First-principles data

PBEsol ΔSCF on r2SCAN+rVV10 geometries predicts that a surface Ge atom (bonded to 3 Ge, and to Cl of the adsorbate; 0.6 Å below the adsorbate-free surface's top heavy atom) beside intact adsorbed AlMe2Cl on bare Ge(100), with buckled dimers (p(2×2)) (coverage 0.78 per nm²) (remark: its lab check passed, but had no case like this; a 3p hole stands in for the 3d one; at best metastable, as a reacted form is lower) has a BE(Ge 3d5/2) relative to E_vac of the surface prior to adsorption (single-line experimental calibration) of 34.13 eV and a binding energy offset of the germanium 3d5/2 photoemission peak from the substrate's own peak of 0.31 eV.
r2SCAN ΔSCF on r2SCAN+rVV10 geometries gives a Ge atom (bonded to 4 Cl, and to 2 O of the surface) of intact adsorbed GeCl4 on hydroxylated monoclinic HfO2(-111) surface (2.3 terminal OH/nm², 2.3 bridging OH/nm²) (surface concentration Γ = 0.76 nm⁻²) (remark: its lab check passed, but had no case like this; a 3p hole stands in for the 3d one; at best metastable, as a reacted form is lower) a BE(Ge 3d5/2) relative to E_vac of the surface prior to adsorption (single-line experimental calibration) of 36.85 eV.